Simulation summary

Q: What does rev-vdW-DF2 give for Al(N(CH3)2)(Me-amd) adsorbed on Al/Co-terminated CoAl(110) (Me-amd: N,N'-dimethylacetamidinate)?
A: The q_Bader(ads) is 0.45 e, the adsorbate-induced work function change, one adsorbate per 1.6 nm² is -1.08 eV and the top harmonic vibrational frequency of the adsorbed species is 3055 cm-1.

Task: estimate the r²SCAN+rVV10 result for ZrCp2Cl2 adsorbed on α-cristobalite SiO2(101) with 4.9 single silanols per nm² (coverage 0.61 per nm², intact).
Answer: total Bader charge summed over the adsorbate atoms, net of nuclear charge 0.06 e and adsorbate-induced shift of the vacuum level -0.25 eV

Task: estimate the rev-vdW-DF2 result for Al(CH3)3I on the (111) surface of copper (remark: an adsorbate has partly split).
Answer: q_Bader(ads) -0.35 e, adsorbate-induced work function change, one adsorbate per 0.9 nm² -0.05 eV and top harmonic vibrational frequency of the adsorbed species 3011 cm-1

Q: What does r²SCAN+rVV10 give for SF6 on θ = 0.25 ML O (hcp hollows, 2×2) on Ru(0001) (0.99 intact molecules per nm²) (remark: at best metastable, as a reacted form is lower in r2SCAN+rVV10)?
A: The total Bader charge summed over the adsorbate atoms, net of nuclear charge is -0.04 e and the work function shift upon adsorption is -0.30 eV.

Q: What does r²SCAN+rVV10 give for NiCp2 adsorbed on amorphous Al2O3 with 7.2 OH per nm² (0.90 intact molecules per nm²) (remark: one small patch, and a learned potential made the glass; the surface is metastable, as it has a lower form)?
A: The total Bader charge summed over the adsorbate atoms, net of nuclear charge is 0.02 e, the adsorbate-induced shift of the vacuum level is -0.19 eV and the size of the Hirshfeld-partitioned spin moment on the adsorbed species is 1.98 μ_B.

Q: What does rev-vdW-DF2 give for Si-terminated PtSi(011) slab (axes b < a < c) carrying adsorbed SiH3SiH?
A: The q_Bader(ads) is 0.39 e, the adsorbate-induced work function change, one adsorbate per 1.58 nm² is -0.09 eV and the top harmonic vibrational frequency of the adsorbed species is 2151 cm-1.

Task: estimate the r²SCAN+rVV10 result for H/a-HfO2 (bare surface) (surface concentration 0.84E14 cm-2) (remark: one small patch, and a learned potential made the glass).
Answer: total Bader charge summed over the adsorbate atoms, net of nuclear charge 0.60 e, adsorbate-induced shift of the vacuum level -0.31 eV and size of the Hirshfeld-partitioned spin moment on the adsorbed species 0.00 μ_B

Q: What does rev-vdW-DF2 give for CH3CO adsorbed on Ir(111) precovered with 15.5 Zn per nm² (1.03 nm² cell)?
A: The q_Bader(ads) is -0.43 e, the adsorbate-induced work function change is -0.36 eV and the top harmonic vibrational frequency of the adsorbed species is 3023 cm-1.

Q: What does rev-vdW-DF2 give for adsorbed cyclo[CCHCHCHCH] on the Si-terminated tetragonal MoSi2(112) surface?
A: The q_Bader(ads) is -1.24 e, the adsorbate-induced work function change, one adsorbate per 1.24 nm² is -0.33 eV and the top harmonic vibrational frequency of the adsorbed species is 3125 cm-1.

Q: What does r²SCAN+rVV10 give for Hf(OtBu)4 adsorbed on Mo(110), with half a layer of O in threefold hollows (2×1) (0.55 intact molecules per nm²) (remark: at best metastable, as a reacted form is lower in r2SCAN+rVV10)?
A: The total Bader charge summed over the adsorbate atoms, net of nuclear charge is 0.07 e and the work function shift upon adsorption is -0.77 eV.

Q: What does r²SCAN+rVV10 give for HexSH adsorbed on TiN(111), with a full layer of O in the places of the next N, and H on one O in three (coverage 0.62 per nm², intact) (remark: an idealized termination)?
A: The total Bader charge summed over the adsorbate atoms, net of nuclear charge is 0.07 e and the work function shift upon adsorption is -0.20 eV.

Q: What does rev-vdW-DF2 give for Nb(CH3)2Cl2 adsorbed on Si-terminated NbSi2(10-12) (remark: the surface itself rearranges; some starts fell apart, so it may be short-lived)?
A: The q_Bader(ads) is -0.99 e, the adsorbate-induced work function change, one adsorbate per 1.53 nm² is -0.17 eV and the top harmonic vibrational frequency of the adsorbed species is 3033 cm-1.